DFT results

Within PBEsol+U, dimagnesium titanate [P-3m1] ([1-100], [0001] shear strain component = +4.5%) is found to have a calculated minimum vertical band gap of 4.395 eV.
Within revPBE0, Ga3Tl3SeS2Te3 [P1] (under 1 GPa) is found to have a calculated minimum vertical band gap of 1.462 eV.